Simulation summary

crystal, system, functional, remark, result
alpha-Al2O3(0001) bearing 5.1 terminal OH/nm² and 5.1 bridging OH/nm², "etch step *Al + *OH + HCl(g) + H2O(g) → *Al-Cl + H2O(g) + H2O(g) (HCl turning OH into H2O, with H2O as the proton's relay), lateral cell size: 1.37 nm²", r²SCAN+rVV10, not checked against measurements; a higher saddle may lie on the way; the saddle covers only a later part of the step, "reaction barrier relative to the initial structure of the pathway 0.29 eV; transition-state energy relative to the separated reactants -1.82 eV; overall reaction barrier, taken as the greatest climb from any state to a later one on the energy profile including desorption 1.87 eV"
a-SiO2 at a surface coverage of 4.1 OH/nm², "reaction O-H* + (O)2Ta(NMe2)3* → (O)3Ta(NMe2)2* + HNMe2 (later ligand exchange; following O-H* + Ta(NMe2)5 → O-Ta(NMe2)4* + HNMe2 and then O-H* + O-Ta(NMe2)4* → (O)2Ta(NMe2)3* + HNMe2; the grafted Ta is bonded to two O of the surface), computational cell spanning 1.45 nm^2", HSE06-D3(BJ)//r²SCAN+rVV10 with a ωB97M-V cluster correction, r2SCAN+rVV10 missed its lab check on barriers; a higher saddle may lie on the way; one patch of a glass that a learned potential made, "barrier height ΔE‡ 0.69 eV; activation barrier for the reverse reaction, starting from the adsorbed products 0.93 eV; overall barrier for reaction and desorption, taken as the largest uphill energy difference from any earlier to any later state 0.78 eV"
OH-terminated β-Ga2O3(010) with 5.8 terminal OH/nm² plus 5.8 bridging OH/nm², "reaction O-H* + Ti(NMe2)4 → O-Ti(NMe2)3* + HNMe2 (first ligand exchange), 1.37 nm² simulation cell", r²SCAN+rVV10, this method missed its lab check on barriers; a lower path may exist, "Ea from the adsorbed state 0.07 eV; transition-state energy relative to the separated reactants -1.10 eV; Ea,rev (from adsorbed products) 0.78 eV; energetic span of the reaction path, desorption included (largest rise from any state to a later one) 0.49 eV"
clean Ge(111)-2×2 adatom surface, "reaction SiH3CH3(g) → SiH3* + CH3* (dissociative adsorption; SiH3 goes to the Ge rest atom and CH3 to the Ge adatom) at an adatom and the nearest rest atom (bare Ge and bare Ge), 1.66 nm² simulation cell", RPBE//r²SCAN+rVV10, r2SCAN+rVV10 missed its lab check on barriers, Ea from the adsorbed state 1.74 eV; transition-state energy relative to the separated reactants 1.93 eV; reverse reaction barrier 2.09 eV; max(Ej − Ei) over all states i and later states j of the reaction path 1.93 eV
"hydroxylated monoclinic ZrO2(-111), with 2.3 terminal OH, 2.3 bridging OH and 2.3 H2O per nm²", "reaction O-H* + SiH3(NiPr2) → O-SiH3* + HNiPr2 (first ligand exchange), 1.33 nm² cell", HSE06-D3(BJ)//r²SCAN+rVV10, r2SCAN+rVV10 missed its lab check on barriers; other bonds change too, "Ea from the adsorbed state 0.12 eV; transition-state energy relative to the separated reactants -1.29 eV; Ea,rev (from adsorbed products) 0.43 eV"
"hydroxylated wurtzite ZnO (10-10) with terminal OH, bridging OH and H2O densities of 3.0, 3.0 and 3.0 nm⁻² respectively", "reaction O-H* + Si2Cl6 → O-Si(SiCl3)Cl2* + HCl (first ligand exchange; SiCl3 = trichlorosilyl), 1.34 nm² simulation cell", ωB97M-V//r²SCAN+rVV10, r2SCAN+rVV10 missed its lab check on barriers; a barrierless path may exist; a lower path may exist; a more strongly bound state lies off this path, Ea from the adsorbed state 0.35 eV
hydroxylated rutile SnO2(110) with 4.7 terminal OH and 4.7 bridging OH per nm², "reaction O-H* + SiH3(NiPr2) → O-SiH3* + HNiPr2 (first ligand exchange), 1.29 nm² simulation cell", rev-vdW-DF2//r²SCAN+rVV10, r2SCAN+rVV10 missed its lab check on barriers; a higher saddle may lie on the way; a lower path may exist; other bonds change too; sensitive to the slab's thickness, "Ea from the adsorbed state 0.14 eV; transition-state energy relative to the separated reactants -0.40 eV; energetic span of the reaction path, desorption included (largest rise from any state to a later one) 0.14 eV"
pristine bixbyite In2O3(111), "etch step *InCl2 + HCl(g) → *InCl2-Cl + H (on 1 O) (HCl splitting its H-Cl bond; once the site has reacted with 2 HCl), lateral cell size: 1.78 nm²", rev-vdW-DF2//r²SCAN+rVV10, not checked against measurements; the reference surface relaxed to a lower form, Ea (from the adsorbed state) 0.17 eV; transition-state energy relative to the separated reactants -0.36 eV